{"compound": "FeSbAs", "space_group": "Pmn21", "system": "(100) surface, 4.6 Å film", "method": "DFT (PBE)", "remark": "doubtful", "average nearest-neighbor distance [angstrom]": 2.279, "height difference between the highest and lowest nuclei in the film [angstrom]": 3.083, "minimum interatomic distance [angstrom]": 1.971}
{"compound": "AgAl", "space_group": "P-6m2", "system": "(11-20) surface, 7.4 Å film", "method": "DFT (PBE)", "surface energy σ [J/m²]": 0.81}